Simulation summary

C14H8Se2 (space group P2_1/c), +2% biaxial strain in the (100) plane, other dimensions held by rVV10 → average electron effective mass 2.15 m_0
BaVSbO6 (space group P312) by PET-OMAD-S (machine-learned potential) → B_0 90 GPa
Ba3Cr2O8 (space group R-3m), +0.75% biaxial strain in the (10-10) plane by LDA → net magnetization 0.15 Bohr magnetons per atom
Mg3CdF8 (space group Cmmm), +1.5% biaxial strain in the (100) plane by PBEsol → energy difference ΔE with respect to the unstrained lattice 2.829 meV atom⁻¹, average of the two in-plane principal stresses (tension taken as positive) 3.010 GPa
SnTe2 (space group P63mc), -1% biaxial strain in the (0001) plane by r2SCAN+rVV10 → theoretical band gap E_g 0.00 eV
Ni2InCuSn4 (space group P-3m1) by PBEsol → lowest optical phonon frequency at Γ (imaginary shown as negative) 59.55 1/cm
PbHg2SnS4 (space group Pmmm) by PET-MAD-S 1.6 (machine-learned potential) → polycrystalline shear modulus in the Voigt-Reuss-Hill approximation 23.21 GPa, VRH Young's modulus 61.92 GPa, Poisson's ratio (Voigt–Reuss–Hill average) 0.334, longitudinal sound velocity v_l (polycrystalline) 3.495 km s⁻¹, isotropic aggregate V_S 1.746 km s⁻¹, Debye temperature derived from elastic moduli 204.1 K
YbB12 (space group Fm-3m) by PBEsol+D3(BJ)-ATM → lowest optical phonon frequency at Γ (imaginary shown as negative) 55.59 1/cm